First-principles data

At the HSE level, CaYAl3O7 (space group Cmm2) shows an electronic permittivity of 2.97, a refractive index of 1.72, a birefringence of 0.027, a reflectance below the gap of 0.070 and an electronic polarisability of 14.1 Å³ per formula unit.

According to r2SCAN and r2SCAN+rVV10, MgHg2Cd2Se5 (space group I-4m2) has an electronic permittivity of 7.87, an ionic permittivity of 5.82, a refractive index of 2.81, a birefringence of 0.160, a reflectance below the gap of 0.225 and an electronic polarisability of 46.8 Å³ per formula unit.

According to HSE, InNbO3 (space group R-3) has an electronic permittivity of 5.27, a refractive index of 2.30, a birefringence of 0.151, a reflectance below the gap of 0.155 and an electronic polarisability of 12.4 Å³ per formula unit.

According to r²SCAN, Ba2PdF6 (space group Cmce) has an electronic permittivity of 2.48, an ionic permittivity of 4.42, a refractive index of 1.57, a birefringence of 0.027, a reflectance below the gap of 0.050 and an electronic polarisability of 12.9 Å³ per formula unit.

According to r2SCAN and r2SCAN+rVV10, Cs3BiO3 (space group P213) has an electronic permittivity of 3.38, an ionic permittivity of 4.92, a refractive index of 1.84, a birefringence of 0.000, a reflectance below the gap of 0.087 and an electronic polarisability of 20.1 Å³ per formula unit.

According to r2SCAN and r2SCAN+rVV10, MoSbOF9 (space group P21/c) has an electronic permittivity of 2.24, an ionic permittivity of 2.32, a refractive index of 1.50, a birefringence of 0.017, a reflectance below the gap of 0.040 and an electronic polarisability of 11.9 Å³ per formula unit.

At the HSE level, Er2O2Se (space group P-3m1) shows an electronic permittivity of 4.92, a refractive index of 2.22, a birefringence of 0.010, a reflectance below the gap of 0.143 and an electronic polarisability of 11.2 Å³ per formula unit.

According to HSE, LiGaBr3 (space group P21/m) has an electronic permittivity of 3.53, a refractive index of 1.88, a birefringence of 0.031, a reflectance below the gap of 0.093 and an electronic polarisability of 14.4 Å³ per formula unit.

According to HSE, K2NiF4-type SrLaCoO4 (space group I4mm) has an electronic permittivity of 4.96, a refractive index of 2.23, a birefringence of 0.032, a reflectance below the gap of 0.145 and an electronic polarisability of 12.1 Å³ per formula unit.

At the HSE level, K2CuAs (space group Cmcm) shows an electronic permittivity of 5.58, a refractive index of 2.36, a birefringence of 0.398, a reflectance below the gap of 0.164 and an electronic polarisability of 15.6 Å³ per formula unit.

According to HSE, Cu2Ge3O8 (space group C2/m) has an electronic permittivity of 3.88, a refractive index of 1.97, a birefringence of 0.142, a reflectance below the gap of 0.107 and an electronic polarisability of 15.7 Å³ per formula unit.

According to r²SCAN, BaMg2(AsO4)2 (space group R-3) has an electronic permittivity of 2.99, an ionic permittivity of 7.19, a refractive index of 1.73, a birefringence of 0.016, a reflectance below the gap of 0.071 and an electronic polarisability of 16.1 Å³ per formula unit.